At the r2SCAN on HSE06 geometries level, a Cd dopant on a Ge site in argutite (GeO2) (charge 0, spin 1, about D2h symmetry, nucleus: O with 2 Ge at 1.84 to 1.87 Å and 1 Cd at 2.06 Å, 2.06 Å from the atom with the most spin, mean of 4 alike) shows a ¹⁷O NQCC of 8.84 MHz and a spin density integrated over the atom's Voronoi cell of 0.230 electrons. According to DFT-HSE06, Mg on B's site next to Si on B's site in BN (F-43m) (in its lowest form at each charge) (remark: not checked against measurements) has a ΔEf (q = +1, EF = E_VBM) at a hydrostatic volume change ΔV/V0 = -1.5% of 629 meV, a ΔEf (q = +1, EF = E_VBM) at a hydrostatic volume change ΔV/V0 = +1.5% of -614 meV, an E_f(ε) − E_f(0) for charge state q = +1 with EF at the VBM, biaxial strain ε = -2% in the (001) plane, most favorable orientation of 1325 meV, a change in defect formation energy at -1% strain under uniaxial stress along [110] for charge state +1, most favorable orientation, Fermi level at the VBM of 327 meV and a change in defect formation energy at +1% strain under uniaxial stress along [110] for charge state +1, most favorable orientation, Fermi level at the VBM of -300 meV. At the PBEsol on r2SCAN geometries level, the recoil ejection of O from the surface of initially bare cubic TaN(100), then modified (N replaced by O: 7.8 per nm²) (primary knock-on atom O in the topmost position, 2 O–Ta bonds to the slab, directed along the normal toward vacuum, 0.77 nm² cell, 0 K) (remark: not checked against measurements) shows a frozen-geometry removal energy E_rem of neutral O of 9.12 eV. At the r2SCAN+rVV10 level, the ligand transfer F* + SiCl2(CH3)2 → Cl* + SiFCl(CH3)2, which hands Cl to a top Zr atom (originally bonded to 6 F) on beta-ZrF4 (-111) (lateral cell area of 1.80 nm²) shows a change in zero-point energy from the adsorbed state to the transition state of 0.00 eV, a change in zero-point energy from the separated reactants to the transition state of 0.03 eV, a ΔZPE_ads (before reaction) of 0.03 eV and a ZPE correction to the reaction energy (separated reactants → separated products) of 0.01 eV. According to DFT-PBEsol, a single Ni adatom at a close-packed step of Al(100) (remark: the adatom is metastable, as it's lower once it enters or rearranges the surface) has a relative energy of the lower-edge step site (terrace = 0) of -0.095 eV. According to r2SCAN+rVV10, β-Si3N4(0001) with 6.0 OH and 6.0 NH per nm², after adsorbing 5.3 HCl per nm² (lateral cell area of 1.50 nm²) (remark: a rebuilt layer, which a real surface needn't reach; the starting surface has a lower form) has a highest occupied energy level in the top half of the slab with respect to vacuum of -7.13 eV and a lowest empty level of the top half of the slab, measured from vacuum of -1.78 eV. At the spin-polarized r2SCAN+rVV10 on geometries relaxed without spin level, a short-circuited IrO2(100)/Hf0.5Zr0.5O2(001)/IrO2(100) capacitor with a polar Pca2_1 film and O-terminated electrodes (8 cation planes thick, ordered alloy, rutile IrO2 strained to fit the film, abrupt single-domain model, polarization counted from cubic fluorite, with 1/2 N added for each outermost cation at its top interface, at the bottom electrode) (remark: the same calculation in r2SCAN+rVV10 missed its lab check; an electrode reconstructed; includes any change in the interface's bonding) shows an electron barrier change ΔΦn upon polarization switching (away from the electrode minus toward it) of 1.91 eV. According to r2SCAN ΔSCF on r2SCAN+rVV10 geometries, a Mo atom (bonded to O and 4 Cl, and to O of the surface) of intact adsorbed MoOCl4 on hydroxyl-covered anatase TiO2(001) with a terminal OH density of 4.7 × 10¹⁴ cm⁻² (at a coverage of 0.78/nm²) (remark: not checked against measurements; the real surface's full reconstruction is left out; less sure, as electrons probably drifted into a level that the hole pulls down; less sure for a transition metal in a compound) has a ΔBE(Mo 3d5/2) vs. Mo bonded to O and 4 Cl in MoOCl4(g) of -1.30 eV and a core-hole screening (final-state) term of the Mo 3d5/2 shift relative to Mo bonded to O and 4 Cl in gaseous MoOCl4 of -1.21 eV.